Simulation summary

| Formula | Symmetry | Case | Functional | Net spin moment of the cell [μB] | Largest spin moment on one atom [μB] |
|---|---|---|---|---|---|
| LiAlO2 | P41212 | neutral Al interstitial, 32-atom cell | RPBE+D3 | 1 | 0.068 |
| K2MgZnF6 | Fm-3m | Tl substituting for Mg, 25% Tl | DFT-r2SCAN | 1 | 0.199 |